First-principles data

Crystal & Symmetry & Case & Theory & Remark & ⁶⁹Ga isotropic hyperfine coupling [MHz] & b(⁶⁹Ga) (axial hf term, A∥ = a + 2b) [MHz] \\
\hline
GaN & - & Hg on the Ga site (HgGa), charge 0, spin 1/2, about Cs symmetry, nucleus: Ga with 4 N at 1.94 to 1.95 Å, 1.95 Å from the atom with the most spin & PBEsol on HSE06 geometries & the isotropic part lacks core polarization & -47.8 & 1.95 \\
GaP & - & vacancy-N pair (VP–NP), charge 0, spin 1/2, about C1 symmetry, nucleus: Ga with 4 P at 2.36 to 2.37 Å, 3.93 Å from the atom with the most spin & HSE & this charge is never the stable one; the isotropic part lacks core polarization & 79.3 & 4.46 \\
beta-Ga2O3 & C2/m & Fe on Ga's site, charge -1, spin 2, on the Ga site with 6 O at a mean 2.00 Å, about Cs symmetry, nucleus: Ga with 4 O at 1.80 to 1.88 Å, 3.28 Å from the atom with the most spin, mean of 2 alike & r2SCAN on HSE06 geometries & rough, as it's sensitive to the k-mesh; the isotropic part lacks core polarization; in a test radical the isotropic part was over 25% off the all-electron value & 6.82 & 0.48 \\
zinc-blende GaAs & F-43m & Se on As's site next to interstitial H, charge +1, spin 1/2, about C3v symmetry, nucleus: Ga with 4 As at 2.44 to 2.45 Å, 5.86 Å from the atom with the most spin, mean of 3 alike & HSE & this charge is never the stable one; the isotropic part lacks core polarization & 26.4 & 2.06 \\